When Li<sub>2</sub>RuIn (F-43m, no. 216) is calculated with BEEF-vdW, the wavenumber of the lowest-lying optical phonon at the Brillouin zone centre (negative if imaginary) is 164.2 cm-1.

When Mo<sub>2</sub>Ag<sub>2</sub>Cu (I4mm, no. 107) (+1.6% uniaxial deformation along [001]) is calculated with EAM (force field) (remark: doubtful: it relaxed to a cell whose proportions differ from the given one's by over 8%), the strain energy is 0.781 meV/atom and the uniaxial stress (tension positive) is 0.975 GPa.